Calculated properties

When KLaTi2O6 [Amm2] (started as Cm) is calculated with MACE-MPA-0 (machine-learned potential), the ΔE relative to Amm2 is 0.00 meV per atom.
When distorted-rutile NbO2 [I41/a, No. 88] (+3.6% shear strain between [001] and [110]) is calculated with hybrid DFT (HSE06), the calculated Eg^dir is 1.606 eV, the ΔE vs. the undeformed cell is 4.504 meV per atom and the shear stress is 3.413 GPa.